Simulation summary

GGA-PBEsol predicts that the point defect Ca_La (next to 6 La, 2 Mg and 6 Zn) in La4MgZn3 [Pmmm] (1 in 16) has a density of states within about 0.4 eV of the Fermi level of 0.943 states/eV per atom.

GGA-PBEsol gives As4Hf3Ti [P3m1] a density of states within about 0.4 eV of the Fermi level of 0.354 states/eV per atom.

r2SCAN meta-GGA predicts that the point defect Fe_Rh (next to 8 Rh and 4 Ru) in Rh5Ru4 [I4/mmm] (1 in 15) has a density of states within about 0.4 eV of the Fermi level of 0.995 states/eV per atom, a spin polarisation near the Fermi level of -2.14 %, a net spin moment of the cell of 1.988 μB and a largest spin moment on one atom of 3.202 μB.

r²SCAN-L gives a neutral In vacancy in Pd2ZnIn [P4/mmm] (32-atom cell) a density of states within about 0.4 eV of the Fermi level of 0.396 states/eV per atom.

HSE06 hybrid DFT predicts that Sc substituting for Ca in CaCu3S3 [R-3] (1 in 8) has a density of states within about 0.4 eV of the Fermi level of 0.457 states/eV per atom.

HSE06 hybrid DFT predicts that AlNi5Pt6 [C2/m] has a density of states within about 0.4 eV of the Fermi level of 0.294 states/eV per atom, a spin polarisation near the Fermi level of -28.58 % and a largest spin moment on one atom of 1.284 μB.

HSE06 hybrid DFT gives the point defect N_i⁰ in AlIn3Pd4 [R3] (32-atom cell) (remark: doubtful) a density of states within about 0.4 eV of the Fermi level of 0.207 states/eV per atom.

HISS predicts that B substituting for C (site 2 of 8) in Nb3Ti5C8 [R3m] (12.5% B) has a density of states within about 0.4 eV of the Fermi level of 0.159 states/eV per atom.